Computed values

Pb2GeS3 (No. 164), -2.4% (0001) biaxial strain
functional: PBE
volume: 23.9 Å³/atom

ordered Mg0.125Hg0.875O (No. 156)
functional: PBE
density: 9.096 g/cm³
mean distance to the nearest neighbour: 2.205 Å
lattice constant a: 3.646 Å
lattice constant c: 24.67 Å
mean distance from the Hg site to its 4 nearest neighbours: 2.288 Å

ZnCdAsCl (No. 160)
functional: PBE+D3(BJ)
remark: without LO-TO splitting
highest zone-center phonon frequency: 253 cm-1

AlScYN3 (No. 8), +3% [010] uniaxial strain, lateral dimensions fixed
functional: PBEsol
calculated smallest direct gap: 0.918 eV

L12 Pd3Au (Pm-3m)
functional: r2SCAN
remark: doubtful
mean Fermi velocity: 2.658 10⁵ m/s

NbTiSi4 (C2/m), +0.75% biaxial strain in the (001) plane
functional: r2SCAN
density of states within about 0.4 eV of the Fermi level: 0.381 states/eV per atom
energy relative to the unstrained cell: 1.187 meV/atom
mean in-plane stress, positive in tension: 1.845 GPa

ordered Ge0.125Si0.875 (No. 215), -3.6% biaxial strain parallel to (001), zero out-of-plane strain
functional: PBE
lowest optical phonon at the zone centre (negative if imaginary): 92.77 cm⁻¹

HfSi5N8 (Pm)
functional: PET-MAD-S 1.6 (machine-learned potential)
formation energy: -1.26 eV/atom